When CrCuO₂(112̄0) surface [#194] (CrCuO2 termination above CrCuO2, from the bulk band edges) is calculated with HSE, the electron affinity is 1.9 eV.
We ran r²SCAN on Ge₅Si₁₁(010) surface [#1] (Ge termination above Si and Ge, from the bulk band edges) and found that its electron affinity is 4.2 eV.
When AlGaCu₂Se₂S₂(001) surface [#5] (CuGaSe₂ termination above CuAlS₂, from the bulk band edges) is calculated with HSE, the electron affinity is 3.8 eV.
We ran r²SCAN on the (110) surface of Gd3Y13O24 [C2] (ending in YO3 over 2 Y, from the bulk band edges) and found that its electron affinity is 0.6 eV.
We ran r²SCAN+rVV10 on Al₂Sr₅As₆(041) surface [#55] (Al termination above As, from the bulk band edges) and found that its electron affinity is 3.1 eV.
When PdK₂Cl₄(111) surface [#123] (Cl termination above K₂PdCl₂, from the bulk band edges) is calculated with r²SCAN+rVV10, the electron affinity is 4.7 eV.
We ran r²SCAN on MoBa₂O₅(001) surface [#1] (O termination above Ba, O and Ba, from the bulk band edges) and found that its electron affinity is 2.4 eV.
When NaH₅P₂O₈(100) surface [#14] (H termination above H and O, from the bulk band edges) is calculated with r²SCAN, the electron affinity is 1.9 eV.
We ran r²SCAN+rVV10 on NiPS₃(001) surface [#12] (3 S termination above P, from the bulk band edges) and found that its electron affinity is 4.7 eV.
We ran HSE on La₄Sr₃O₉(201) surface [#9] (SrO termination above Sr, from the bulk band edges) and found that its electron affinity is -1.4 eV.
When VZn₂BiO₆(001) surface [#2] (O (out of VO₂) termination above VO (out of VO₂) and O, from the bulk band edges) is calculated with r²SCAN, the electron affinity is 4.8 eV.
When orthorhombic SnSrO₃(001) surface [#62] (2 O termination above O, from the bulk band edges) is calculated with r²SCAN, the electron affinity is 4.0 eV.
We ran r²SCAN+rVV10 on inverse perovskite Ba₃GeO(010) surface [#62] (half a layer of Ba termination above BaGe, from the bulk band edges) and found that its electron affinity is 1.8 eV.
When Cu₂GeTeS₂(110) surface [#44] (half a layer of Te termination above Cu, from the bulk band edges) is calculated with r²SCAN, the electron affinity is 5.0 eV.
When Bi₂Se₃O₁₀(100) surface [#15] (O termination above O and Bi, from the bulk band edges) is calculated with r²SCAN, the electron affinity is 3.3 eV.
When CoCuO₃(011̄2) surface [#148] (2 O termination above CuCo, from the bulk band edges) is calculated with HSE, the electron affinity is 4.8 eV.
When InNaI₄(001) surface [#14] (I termination above I and Na, from the bulk band edges) is calculated with HSE, the electron affinity is 3.6 eV.
When the (110) surface of HgZnTe2 [Pmc21] (ending in HgZnTe2 over HgZnTe2, from the bulk band edges) is calculated with HSE, the electron affinity is 4.4 eV.
We ran r²SCAN+rVV10 on RbPSe₆(110) surface [#29] (RbSe termination above 2 Se, from the bulk band edges) and found that its electron affinity is 3.3 eV.
We ran r²SCAN on beta-RuP₄(221̄) surface [#2] (2 P termination above Ru₃P₈, from the bulk band edges) and found that its electron affinity is 4.0 eV.
We ran HSE on the (001) surface of K3BAs2 [C2/c] (ending in K over As, from the bulk band edges) and found that its electron affinity is 0.5 eV.
When TiGeO₄(101) surface [#119] (O termination above Ti, from the bulk band edges) is calculated with HSE, the electron affinity is 4.1 eV.
We ran HSE on the (110) surface of SrB4S7 [Pmn21] (ending in B over S, from the bulk band edges) and found that its electron affinity is 2.9 eV.
We ran HSE on MnMg₄Te₄Se(110) surface [#82] (half a layer of Mn termination above Te, from the bulk band edges) and found that its electron affinity is 4.0 eV.
When the (110) surface of CdSb2 [Pna21] (ending in Cd over CdSb2, from the bulk band edges) is calculated with r²SCAN+rVV10, the electron affinity is 3.7 eV.
When Rh2O3(III)-type In₂O₃(001) surface (O termination above In and O, from the bulk band edges) is calculated with r²SCAN, the electron affinity is 4.7 eV. As measured, In2O3 (Ia-3) has an electron affinity of 4.5 eV.
We ran HSE on KNH₂SO₃(011) surface [#57] (H termination above N, H (out of HO), O (out of HO), O, S, O and 2 K, from the bulk band edges) and found that its electron affinity is 0.0 eV.
When Al₂BaO₄(010) surface [#19] (2 Al termination above 2 O, from the bulk band edges) is calculated with r²SCAN, the electron affinity is 1.9 eV.
When double perovskite WMnBa₂O₆(100) surface (O termination above 2 Ba, from the bulk band edges) is calculated with r²SCAN+U, the electron affinity is 0.8 eV.
When RhInO₃ perovskite(001) surface (2 O termination above O, from the bulk band edges) is calculated with HSE, the electron affinity is 3.5 eV.
We ran r²SCAN on Al₂CaAs₂O₇(0001) surface [#155] (half a layer of Ca termination above 3 O, from the bulk band edges) and found that its electron affinity is 0.8 eV.
When antifluorite Sr₂Si(331) surface (Sr termination above Si, from the bulk band edges) is calculated with HSE, the electron affinity is 2.4 eV.